Calculated properties

Crystal & System & Theory & Remark & ¹⁷O quadrupolar coupling constant C_Q [MHz] \\
\hline
low-density amorphous InGaZnO4 (5.53 g/cm³) & O atom (bonded to 2 In and 1 Ga at 1.84 to 2.12 Å), defect-free, quenched sample 5 & LAK on r2SCAN geometries & such values missed their lab check; a learned potential made the glass & 4.58 \\